Crystal; Method; TS C···H distance (bond cleavage) [Å]; Imaginary frequency of the transition state (magnitude, rigid slab) [1/cm]; Bader charge on the adsorbate in the transition state (net) [e]; ΔE_ZPE‡ for the forward reaction [eV]
conversion of the ring species cyclo[CH(O)CHCH₂CH₂CHCH]* to cyclo[CH(O)CHCHCH₂CHCH]* with release of H* onto Rh(100); rev-vdW-DF2; 1.19; 88; -0.52; -0.06